Simulation summary

formula  symmetry  system  functional  remark  result
N1 Zr1  No. 225  (110) biaxial tension, equal in-plane strains, zero out-of-plane normal stress  DFT-r2SCAN  -  smallest elastic wave modulus when biaxially strained by 8% 78.3 GPa
Al3 Nb1  No. 139  TiAl3-type (D022) structure, pulled in tension along [001] under a constant hydrostatic tension of 2 GPa, other stresses allowed to relax, stress and strain zeroed at the hydrostatic state  DFT-r2SCAN  past the first instability in r2SCAN  minimum eigenvalue of the acoustic tensor at 17.5% tensile strain 27.6 GPa; minimum eigenvalue of the acoustic tensor at 20% tensile strain -73.0 GPa
Al3 Ti1  No. 139  D022 structure, [001] tensile loading, all other stress components relaxed to zero  DFT-r2SCAN  -  minimum eigenvalue of the acoustic tensor at 15% tensile strain 19.6 GPa; minimum eigenvalue of the acoustic tensor at 20% tensile strain 1.8 GPa
S1 Zn1  No. 186  wurtzite, uniaxial tension along [10-10], all other stress components relaxed  DFT-r2SCAN  -  minimum eigenvalue of the acoustic tensor at 15% tensile strain 11.8 GPa